First-principles data

## α-cristobalite SiO2(101) with 4.9 NH2 per 100 Å², etch step (*O)3Si(OH) + H2O(g) → (*O)2Si(OH)2 + *OH (H2O breaking the Si-O back bond), in-plane cell area of 1.63 nm²
HSE06-D3(BJ)//r2SCAN+rVV10 with a CCSD(T) cluster correction results
remark: r2SCAN+rVV10 missed its lab check on barriers; a higher saddle may lie on the way; the surface is metastable, as it has a lower form
activation barrier (from the adsorbed state): 1.96 eV
transition-state energy (relative to the separated reactants): 1.45 eV
reverse barrier: 1.40 eV

## otherwise H-saturated Ge(001)(2×1), reaction B(C2H5)2* → BH(C2H5)* + C2H4(g) (β-hydride elimination; the group's β H atom goes to the B atom that bore the alkyl) at the two atoms of one dimer (Ge-B(C2H5)2 and Ge-H), surface supercell of 2.56 nm²
rev-vdW-DF2//r2SCAN+rVV10 results
remark: not checked against measurements; a lower path may exist; no saddle was found
activation barrier: 1.58 eV